Calculated properties

Q: What does LDA on r²SCAN+rVV10 geometries give for a free-standing (110) film of 4 cation layers cut from non-polar orthorhombic (Pbcn) Hf0.5Zr0.5O2 (indexed on a 5.0 × 5.7 × 5.2 Å cell, Hf and Zr in alternate planes, with 3 H2O taken up on each face per 39 Å² cell) (remark: not checked against measurements; it may have no barrier to the lower form; some molecules are loosely bound and turn easily; sensitive to the arrangement of H; only metastable)?
A: The magnitude of the vacuum-level offset between the two faces is 0.52 eV.